Calculated properties

We ran HSE06 on r²SCAN geometries on an In atom (with a share of the trapped electrons; neighbours O at 2.10, 2.19 and 2.23 Å; nearest metal Zn at 2.65 Å; 2.6 Å from the defect) at interstitial H (charge -1; as a hydroxyl; nearest metals Ga at 2.4 Å, In at 2.6 Å, In at 2.6 Å, Zn at 3.0 Å and Ga at 3.2 Å) in a-InGaZnO4 (cooling rate 270 K/ps) (remark: such values missed their lab check, which had only other elements; a learned potential made the glass; it may ionize in a larger cell; metals trap two of the electrons, and in HSE06 such forms are almost never as stable as charge +1; includes a lasting rearrangement of the glass) and found that its C_Q (e²qQ/h) of ¹¹⁵In is 311 MHz and its electric field gradient asymmetry parameter is 0.71.
When an In atom (bonded to 5 O at 2.02 to 2.22 Å) in amorphous In-Ga-Zn oxide (In:Ga:Zn = 2:1:1) (defect-free, quenched sample 4) is calculated with DFT-r2SCAN (remark: such values missed their lab check, which had only other elements; a learned potential made the glass; the sign means little, as η is near 1), the C_Q (e²qQ/h) of ¹¹⁵In is 186 MHz and the electric field gradient asymmetry parameter is 0.94.
We ran HSE06 on r²SCAN geometries on an In atom (bonded to 6 O; 3.53 Å from the defect) at interstitial H (charge +1; as a hydroxyl; nearest metals Ga at 2.4 Å, In at 2.7 Å, Ga at 2.8 Å, In at 2.9 Å and In at 3.1 Å) in amorphous indium-gallium oxide (1:1 In:Ga) (remark: such values missed their lab check, which had only other elements; a learned potential made the glass; includes a lasting rearrangement of the glass) and found that its C_Q (e²qQ/h) of ¹¹⁵In is -219 MHz.
When an In atom (bonded to 5 O; to 6 O without the defect; 2.10 Å from the defect) at an O vacancy holding one H (charge -1; as H on metal; the missing O was bonded to 3 In and 1 Zn; nearest metals In at 1.7 Å, In at 2.1 Å, In at 2.5 Å, In at 2.7 Å and Zn at 3.7 Å) in amorphous oxide with a metal composition of In:Ga:Zn = 3:1:2 is calculated with DFT-r2SCAN (remark: such values missed their lab check, which had only other elements; a learned potential made the glass; it may ionize in a larger cell; metals trap two of the electrons, and in HSE06 such forms are almost never as stable as charge +1; the sign means little, as η is near 1), the C_Q (e²qQ/h) of ¹¹⁵In is 205 MHz and the electric field gradient asymmetry parameter is 0.90.
We ran LAK on r²SCAN geometries on an In atom (with a share of the trapped electrons; neighbours O at 2.02, 2.11, 2.12 and 2.19 Å; nearest metal Zn at 2.96 Å; 2.21 Å from the defect) at an O vacancy holding one H (charge -1; as H on metal; the missing O was bonded to 3 In and 1 Ga; nearest metals Ga at 1.6 Å, In at 2.2 Å, In at 2.4 Å, In at 2.5 Å and Ga at 3.4 Å) in amorphous In-Ga-Zn oxide (In:Ga:Zn = 2:1:2) (remark: such values missed their lab check, which had only other elements; a learned potential made the glass; the structure isn't a minimum in HSE06; it may ionize in a larger cell; metals trap two of the electrons, and in HSE06 such forms are almost never as stable as charge +1; the sign means little, as η is near 1) and found that its C_Q (e²qQ/h) of ¹¹⁵In is -253 MHz and its electric field gradient asymmetry parameter is 0.93.
We ran LAK on r²SCAN geometries on an In atom (bonded to 6 O at 2.10 to 2.40 Å) in amorphous In-Ga-Zn oxide (In:Ga:Zn = 4:1:1) (defect-free, quenched sample 3) (remark: such values missed their lab check, which had only other elements; a learned potential made the glass) and found that its C_Q (e²qQ/h) of ¹¹⁵In is 151 MHz.
When an In atom (bonded to 5 O; 3.72 Å from the defect) at an O vacancy holding one H (charge +1; as H on metal; the missing O was bonded to 1 In and 3 Zn; nearest metals Zn at 1.8 Å, In at 2.1 Å, Zn at 2.4 Å, Zn at 2.4 Å and In at 3.6 Å) in amorphous In-Ga-Zn oxide (In:Ga:Zn = 5:1:6) is calculated with HSE06 on r²SCAN geometries (remark: such values missed their lab check, which had only other elements; a learned potential made the glass), the C_Q (e²qQ/h) of ¹¹⁵In is 112 MHz.
We ran DFT-r2SCAN on an In atom (bonded to 6 O; 3.95 Å from the defect) at an O vacancy (charge +2; the missing O was bonded to 2 In and 1 Ga; nearest metals In at 2.1 Å, Ga at 2.4 Å, In at 2.8 Å, In at 3.1 Å and In at 3.5 Å) in amorphous indium-gallium oxide (3:1 In:Ga) (remark: such values missed their lab check, which had only other elements; a learned potential made the glass; includes a lasting rearrangement of the glass; the sign means little, as η is near 1) and found that its C_Q (e²qQ/h) of ¹¹⁵In is -157 MHz and its electric field gradient asymmetry parameter is 0.91.
We ran r²SCAN with semicore states on an In atom (bonded to 5 O at 2.08 to 2.17 Å) in amorphous oxide with a metal composition of In:Ga:Zn = 5:1:3 (defect-free, melt-quenched sample 2) (remark: such values missed their lab check, which had only other elements; a learned potential made the glass; the sign means little, as η is near 1) and found that its C_Q (e²qQ/h) of ¹¹⁵In is 235 MHz.
When an In atom (bonded to 6 O at 2.06 to 2.32 Å) in amorphous oxide with a metal composition of In:Ga:Zn = 4:2:3 (defect-free, melt-quenched sample 3) is calculated with DFT-r2SCAN (remark: such values missed their lab check, which had only other elements; a learned potential made the glass), the C_Q (e²qQ/h) of ¹¹⁵In is -298 MHz and the electric field gradient asymmetry parameter is 0.48.
We ran r²SCAN with semicore states on an In atom (bonded to 5 O at 2.04 to 2.24 Å) in amorphous In-Ga oxide (In:Ga = 2:1) (defect-free, quenched sample 1) (remark: such values missed their lab check, which had only other elements; a learned potential made the glass) and found that its C_Q (e²qQ/h) of ¹¹⁵In is 234 MHz.
We ran DFT-r2SCAN on an In atom (bonded to 6 O; 3.76 Å from the defect) at interstitial H (charge -1; as H on metal; nearest metals In at 1.8 Å, In at 1.9 Å, Zn at 2.2 Å, Zn at 2.9 Å and Zn at 3.2 Å) in amorphous oxide with a metal composition of In:Ga:Zn = 1:1:2 (remark: such values missed their lab check, which had only other elements; a learned potential made the glass; usually not the lowest form at this charge; includes a lasting rearrangement of the glass) and found that its C_Q (e²qQ/h) of ¹¹⁵In is 157 MHz and its electric field gradient asymmetry parameter is 0.56.
We ran DFT-r2SCAN on an In atom (bonded to 5 O; 2.54 Å from the defect) at interstitial H (charge +1; as a hydroxyl; nearest metals In at 2.5 Å, In at 2.7 Å, Ga at 2.7 Å, In at 2.8 Å and In at 2.9 Å) in amorphous oxide with a metal composition of In:Ga:Zn = 10:1:1 (remark: such values missed their lab check, which had only other elements; a learned potential made the glass; includes a lasting rearrangement of the glass) and found that its C_Q (e²qQ/h) of ¹¹⁵In is 264 MHz and its electric field gradient asymmetry parameter is 0.38.
We ran DFT-r2SCAN on an In atom (bonded to 6 O; 2.45 Å from the defect) at interstitial H (charge -1; as a hydroxyl; nearest metals Ga at 2.4 Å, In at 2.4 Å, Zn at 2.5 Å, Zn at 2.7 Å and In at 3.1 Å) in amorphous oxide with a metal composition of In:Ga:Zn = 2:2:1 (remark: such values missed their lab check, which had only other elements; a learned potential made the glass; metals trap two of the electrons, and in HSE06 such forms are almost never as stable as charge +1; includes a lasting rearrangement of the glass) and found that its C_Q (e²qQ/h) of ¹¹⁵In is 198 MHz and its electric field gradient asymmetry parameter is 0.16.
We ran DFT-r2SCAN on an In atom (bonded to 4 O; to 5 O without the defect; 2.16 Å from the defect) at an O vacancy (charge 0; the missing O was bonded to 2 In and 2 Zn; nearest metals In at 1.7 Å, Zn at 2.1 Å, In at 2.2 Å, Zn at 2.6 Å and Ga at 3.2 Å) in amorphous oxide with a metal composition of In:Ga:Zn = 3:1:1 (remark: such values missed their lab check, which had only other elements; a learned potential made the glass) and found that its C_Q (e²qQ/h) of ¹¹⁵In is 316 MHz and its electric field gradient asymmetry parameter is 0.85.
We ran HSE06 on r²SCAN geometries on an In atom (bonded to 5 O at 2.08 to 2.23 Å) in amorphous oxide with a metal composition of In:Ga:Zn = 1:1:4 (defect-free, melt-quenched sample 1) (remark: such values missed their lab check, which had only other elements; a learned potential made the glass) and found that its C_Q (e²qQ/h) of ¹¹⁵In is 171 MHz.